Calculated properties

Formula	Space group	System	Method	Remark	Result
clean Ge(001)-(2×1) surface	-	reaction As (second layer) + Ge (top layer) → As (top layer) + Ge (second layer) (direct exchange between the top two layers; the two bonded atoms swap places directly, with no adatom or vacancy to help), 2.56 nm² slab cell	transition-state theory on RPBE//r2SCAN+rVV10	not checked against measurements	log k (base 10, s⁻¹), 300 °C 4.3; log k (base 10, s⁻¹), 400 °C 5.6; log k (base 10, s⁻¹), 500 °C 6.6
B_Al substitutional defect at the 180° DW on (10-10) in wz-AlN	-	zigzag inversion domain boundary IDB*, +4% biaxial strain in the basal plane, charge state 0, one defect per 94 Å² of wall area, wall kept planar as it moves	LDA on r2SCAN+rVV10 geometries	not checked against measurements	Eb of the pristine domain wall (same wall area) 1.817 eV
hexagonal Ti	P63/mmc	shear plane (10-10), shear direction [-12-10], remaining stresses zero	GGA-PBEsol	not checked against measurements; in r2SCAN the structure is unstable, or nearly so, even before it's strained; sensitive to the electronic smearing; earlier instabilities weren't tested	engineering shear strain γm corresponding to the stress maximum 8.8 %
Gd,F-codoped monoclinic ZrO2 (P21/c) with Gd on 3.12% of cation sites and F on 1.56% of anion sites	-	stress-free, Zr31GdO63F SQS supercell, one configuration	r²SCAN	not checked against measurements	energy referenced to the polar Pca21 structure -45.8 meV per formula unit
polar Pca2₁ ZrO2 with cation-site fractions of 3.12% Ga and 3.12% Ta	-	stress-free, Zr30GaTaO64 SQS supercell, one configuration	HSE	-	direction-averaged clamped-strain static permittivity 25.5; static relative permittivity εr along the long axis a at constant strain 20.9; static dielectric constant along b at fixed strain 27.7; static relative permittivity εr along the polar c-axis at constant strain 27.8
activated complex through which WCl6 and AlH3 exchange ligands in the gas phase to form WHCl5 and AlH2Cl	-	on the singlet potential energy surface	ωB97X-D3(BJ)	-	imaginary frequency ν‡ (absolute value) 170 cm-1; Hirshfeld charge of the first reactant fragment 0.28 e
Y4C5	Pbam	r2SCAN structure, axes c < a < b	r²SCAN	-	average carrier speed at the Fermi level 4.76 ×10⁵ m/s
RhAl(110) slab with one Pt atom substituted at the Rh site 0.2 Å below its Al/Rh-terminated surface	-	-	r2SCAN+rVV10 on rescaled rev-vdW-DF2 geometries	the same calculation in rev-vdW-DF2 missed its lab check on pure metals	substitution energy E_sub (Pt on the Rh site, elemental solid reference states) -0.51 eV; impurity segregation energy, E(this site) − E(same site type 4.3 Å deep) -0.82 eV
amorphous indium gallium zinc oxide with an atomic ratio of In:Ga:Zn = 1:3:6	-	Zn atom (bonded to 3 O; to 4 O without the defect; 2.34 Å from the defect) at an O vacancy (charge 0; the missing O was bonded to 1 Ga and 3 Zn; nearest metals Zn at 1.5 Å, Ga at 1.5 Å, Zn at 2.0 Å, Zn at 2.3 Å and Zn at 3.4 Å)	r²SCAN	not checked against measurements; a learned potential made the glass; with the core hole its sign may differ	Zn 1s XPS binding energy shift (initial-state approximation) referenced to the mean of all Zn sites in the defect-free film 0.66 eV; change in the atom's initial-state Zn 1s binding energy on introducing the defect 0.88 eV
TiSi2	Fddd	randomly placed Si vacancies, 11.9 per 100 lattice sites, or 18% of the Si sites	GGA-PBEsol	the lattice partly rebuilt itself on relaxing; a cell changed shape, which a film might not allow; not fully relaxed	crystallographic density Dx 4.00 g/cm^3; (V − V_perfect)/V_perfect at equal number of lattice sites (uncertainty ≥ 0.5 pp) -5.5 %
C2H2 adsorbed on bare Cu(111)	-	coverage 1.14 per nm², intact	r2SCAN+rVV10	-	energy cost of deforming the surface to its adsorbed geometry 0.16 eV; ΔE_def of the adsorbate 2.96 eV; interaction energy between the distorted adsorbate and distorted surface -4.97 eV; dispersion component of the adsorption energy from the nonlocal correlation functional -0.25 eV; ZPE change on adsorption 0.06 eV; maximum adsorbate vibrational wavenumber (harmonic approximation) 3072 cm-1
dissociation step *CHCO → *CH + *CO on the (110) facet of W	-	-	RPBE//rev-vdW-DF2	not checked against measurements	ΔEr (each adsorbed species calculated separately) -0.38 eV